CaFe₂(P₂O₇)₂ in P-1, No. 2 / r²SCAN+U shifted to the HSE06 gap / absorption threshold for vertical transitions at α = 1 μm⁻¹: 4.09 eV / calculated onset–gap separation (E_onset − E_gap): 0.29 eV / absorption threshold for vertical transitions at α = 10 μm⁻¹: 4.16 eV / direct contribution to the absorption coefficient at 589 nm: 0.00 per μm / ideal PCE at 0.5 μm absorber thickness (direct transitions only): 0.0 %
Sc₂VO₄(AsO₄) in I-4m2, No. 119 / r²SCAN shifted to the HSE06 gap / absorption threshold for vertical transitions at α = 1 μm⁻¹: 4.81 eV / calculated onset–gap separation (E_onset − E_gap): 0.04 eV / absorption threshold for vertical transitions at α = 10 μm⁻¹: 5.30 eV / direct contribution to the absorption coefficient at 589 nm: 0.00 per μm / ideal PCE at 0.5 μm absorber thickness (direct transitions only): 0.0 %